Simulation summary

When the (1 2 0) surface plane of Ta2Pt3S8 (space group #55) is calculated with r2SCAN+rVV10 (remark: may be polar), the surface energy is 0.46 J/m2.
When the (1 2 1) surface plane of La16RhSi11 (space group #81) is calculated with DFT-r2SCAN, the surface energy is 0.97 J/m2.
When the (0 1 0) surface plane of CsSb (space group #19) is calculated with r2SCAN+rVV10, the surface energy is 0.25 J/m2.
We ran DFT-r2SCAN on the (104) surface of LuAgSb2 (space group P4/nmm) and found that its surface energy is 0.69 J/m2.